DFT results

Within r2SCAN meta-GGA, Al₆PdLa₂ in P-3m1, no. 164 is found to have a volume of 20.7 Å³ per atom.
ZnSrGe in P-6m2, no. 187 was studied in optPBE-vdW, where its volume equals 25.4 Å³ per atom.
Within rev-vdW-DF2, B3P2N in Cmcm is found to have a volume of 13.2 Å³ per atom.
Within DFT (PBEsol), TiGeO4 in C2/m is found to have a volume of 10.9 Å³ per atom.